DFT results

* Ti$_5$Si$_3$O (space group P6$_3$/mcm), neutral v$_{Si}$, 36 atoms/cell: OFR2 density of states within about 0.4 eV of the Fermi energy 0.609 states/eV per atom